{"formula": "SrMgZrPt2", "sg": "I-4m2", "xc": "HSE06", "formation energy from the elements [eV per atom]": -0.9}
{"formula": "MoPtRhTa", "sg": "Pmmm", "xc": "MN12-SX", "calculated VBM–CBM gap [eV]": 0.0}
{"formula": "BaGaNiPd", "sg": "R3m", "xc": "GGA-PBEsol", "compression modulus [GPa]": 61}
{"formula": "As₃Ca₂N₈P", "sg": "P1", "xc": "r²SCAN+D4", "remark": "doubtful: it includes the strain energy of another functional's geometry", "enthalpy of mixing ΔH_mix from the Cc end members CaP₂N₄ and CaAs₂N₄ [meV/atom]": 11.9}